First-principles data

Compound & Space group & Case & Functional & Remark & Result \\
\hline
the transition state of the gas-phase ligand exchange TiCpCl3 + SiH3N(CH3)2 → Ti(N(CH3)2)CpCl2 + SiH3Cl & - & singlet path & ωB97X-D3(BJ) & - & magnitude of the imaginary frequency 127 cm-1; total Hirshfeld charge on the first reactant's atoms 0.01 e \\
Si₀.₅Ge₀.₅(100) surface with OH on the dimer Si and H on the dimer Ge, in a zigzag pattern along each row & - & band of the rock of CH3 bonded to N (the 3rd highest in wavenumber of 3 such; 6 modes per cell) at the reacting site after the step O-H* + Hf(NMe2)4 → O-Hf(NMe2)3* + HNMe2, A_cell = 1.2 nm² & rev-vdW-DF2 & not checked against measurements; one random arrangement of the alloy; the product may have lower forms & infrared intensity (per cell, field normal to the surface) 2.0 km/mol \\
gaseous CBrI3 & - & name: bromotriiodomethane & G0W0@ωB97X-D3(BJ)//ωB97X-D3(BJ) & - & binding energy of occupied level 1 (counted from the highest, with levels of like energy grouped) 9.3 eV; binding energy of occupied level 2 (counted from the highest, with levels of like energy grouped) 9.6 eV; binding energy of occupied level 3 (counted from the highest, with levels of like energy grouped) 10.3 eV; binding energy of occupied level 4 (counted from the highest, with levels of like energy grouped) 10.4 eV; binding energy of occupied level 5 (counted from the highest, with levels of like energy grouped) 11.3 eV; binding energy of occupied level 6 (counted from the highest, with levels of like energy grouped) 14.0 eV \\
YAG (Y3Al5O12) & Ia-3d & Er on Al's site, on the 16a site with 6 O neighbours at a mean 1.92 Å & r2SCAN & - & distance from the Er atom to its nearest neighbour, O (charge 0) 2.17 Å; displacement of the Er atom from the lattice site (charge 0) 0.00 Å \\
In-Ga-Zn oxide (amorphous, 1:4:1 metal atomic ratio) & - & O atom (bonded to 1 In and 2 Ga; 3.70 Å from the defect) at an O vacancy (charge 0; the missing O was bonded to 3 Ga; nearest metals Ga at 1.5 Å, Ga at 1.7 Å, Ga at 2.5 Å, Ga at 3.3 Å and Ga at 3.5 Å) & r2SCAN & such values missed their lab check; a learned potential made the glass & quadrupole coupling C_Q of ¹⁷O 4.84 MHz; field-gradient asymmetry η 0.62 \\
a-Hf₀.₅Zr₀.₅O₂-coated a-SiO₂ & - & interstitial H (charge +2; spin moment 1 μB; 5.0 Å into the amorphous Hf0.5Zr0.5O2 from the interface; nearest its centre are H at 0.0 Å, O at 1.0 Å and O at 2.1 Å) in a stack & PBEsol on HSE06 geometries & atoms' shifts narrowly missed their lab check; one small model of the interface & initial-state O 1s binding-energy shift caused by the defect (one atom 2.8 Å from the defect's centre) 1.48 eV; initial-state O 1s binding-energy shift caused by the defect (one atom 3.0 Å from the defect's centre) 0.39 eV; initial-state O 1s binding-energy shift caused by the defect (one atom 3.1 Å from the defect's centre, the 3rd highest in value of 3 sorts there) 0.23 eV; initial-state O 1s binding-energy shift caused by the defect (one atom 3.1 Å from the defect's centre, the 2nd highest in value of 3 sorts there) 0.29 eV; initial-state O 1s binding-energy shift caused by the defect (one atom 3.1 Å from the defect's centre, the highest in value of 3 sorts there) 0.36 eV; initial-state Zr 3d binding-energy shift caused by the defect (one atom 3.1 Å from the defect's centre) 0.51 eV \\
the aqueous cleavage of the Si-C bond of Si(OH)F2-CH3 (a cluster model of a low-k organosilicate) by HF with H3O⁺ & - & 3 further explicit waters, etchant at 1 mol/L, its parts already together, associative path & ωB97M-V/SMD//B3LYP-D4 & this method missed its lab check & Gibbs energy barrier at 25 °C (largest rise from the reactants or any minimum reached first) 149.6 kJ/mol; log10 of the Eyring rate per bond in s⁻¹ (25 °C, 1 mol/L of preassociated etchant) -13.4 \\
HfZrO4 & Cmmm & F on O's site, on the 4g site with 1 Hf + 2 Zr neighbours at a mean 2.10 Å & DD-RSH-CAM & a lower state may be missing; the carriers may be the host's own; a charge may not be stable; this method missed its lab check & transition level below conduction band (0/-1) 0.36 eV \\